Simulation summary

Task: estimate the DFT-HSE06 result for AgGaSO [I212121].
Answer: ΔE_mix vs. I-42d AgGaS₂ and I-42d AgGaO₂ 20.12 meV per atom

Task: estimate the DFT-HSE06 result for Ag2Ga2SO3 [C2] (remark: doubtful: the cell and its end members may not have kept one structure).
Answer: ΔE_mix vs. I-42d AgGaS₂ and I-42d AgGaO₂ 10.08 meV per atom